{"compound": "InGa₂V₃C₃Ge₃", "system": "2D form", "method": "r2SCAN", "remark": "doubtful: the cell and its end members may not have kept one structure", "mixing energy relative to isostructural InVCGe and GaVCGe sheets [meV/atom]": -9.849}